Calculated properties

compound; case; method; remark; result
antipolar Pbca Hf0.5Zr0.5O2 (210) slab in vacuum (8 cation layers); indexed on a 10.0 × 5.2 × 5.1 Å cell, Hf and Zr in alternate planes, bare; PBEsol on r2SCAN+rVV10 geometries; not checked against measurements; "surface energy (mean of both faces) 1.6 J/m²; energy relative to the bulk monoclinic (P21/c) phase 494.2 meV per cation; energy of the crystal that it was cut from relative to the bulk monoclinic (P21/c) phase 41.1 meV per cation; magnitude of the difference between its faces' vacuum levels 0.10 eV"
antipolar Pbca HfO2 (010) slab in vacuum (6 cation layers); indexed on a 10.0 × 5.2 × 5.0 Å cell, at +3% biaxial strain, bare; r2SCAN+rVV10; not checked against measurements; "surface energy (mean of both faces, relative to the equally strained crystal) 1.9 J/m²; energy relative to the bulk monoclinic (P21/c) phase without strain 623.6 meV per cation; energy of the equally strained crystal that it was cut from relative to the bulk monoclinic (P21/c) phase without strain 104.7 meV per cation; magnitude of the difference between its faces' vacuum levels 0.00 eV"
free-standing ZrO2 slab (parent phase: polar orthorhombic Pca21, orientation: (110), cation layers: 8); polar axis c, with 1 × (O replaced by NH) on each face per 37 Å² cell; one-shot HSE06 on r2SCAN+rVV10 orbitals and geometries; not checked against measurements; "surface energy (mean of both faces, relative to the crystal and free NH3 and H2O at 0 K) 2.0 J/m²; energy relative to the bulk monoclinic (P21/c) phase and free NH3 and H2O at 0 K 645.6 meV per cation; energy of the crystal that it was cut from relative to the bulk monoclinic (P21/c) phase 62.4 meV per cation; energy change from the bare film (per O replaced by NH, taking up NH3 and giving off H2O, negative if favorable) 1.113 eV"